Simulation summary

r2SCAN+U+rVV10 gives BiV3O6 (space group Cc, No. 9) a net magnetic moment of 0.0 μB/atom.

r2SCAN gives BaSc2Sn3 (space group C2/m, No. 12) (remark: the magnetic order is undecided) a net magnetic moment of 0.1 μB/atom.

r2SCAN+rVV10 gives K2VMnH6 (space group Fm-3m, No. 225) a density of 2.65 g/cm³, an energy above competing phases of 32 meV/atom and a cohesive energy of 2.66 eV/atom.

r2SCAN+rVV10 gives Ti2RuO7 (space group P6_3/mmc, No. 194) a density of 4.25 g/cm³, an energy above competing phases of 298 meV/atom and a cohesive energy of 5.76 eV/atom.

r2SCAN+rVV10 gives the (100) surface of Sn4PoSe3 (space group Pm-3m) a surface energy of 0.2 J/m2.

r2SCAN+U predicts that Cu3Ti2Ru2O12 (space group Pn-3, No. 201) has a net magnetic moment of 0.2 μB/atom.

r2SCAN predicts that a (21-30) slab of NbWMn4 (space group P6_3mc, No. 186) has a work function of 4.0 eV.

r2SCAN predicts that Cu2Au4O3 (space group P-4m2, No. 115) has a volume of 14 Å³/atom.

r2SCAN+U predicts that MgMnScO4 (space group Imma, No. 74) has a net magnetic moment of 0.0 μB/atom.

r2SCAN predicts that ScCo3B2 (space group P6/mmm, No. 191) has a net magnetic moment of 0.0 μB/atom.

HSE06 gives Ga7Te10 (space group R32, No. 155) a calculated band gap of 1.6 eV.

DD-RSH-CAM gives MgSiO3 (space group Cmme, No. 67) a calculated band gap of 9.3 eV. In experiments on MgSiO3 (enstatite, Pbca), the band gap is 8.8 eV (300 K, normal-incidence specular reflectance).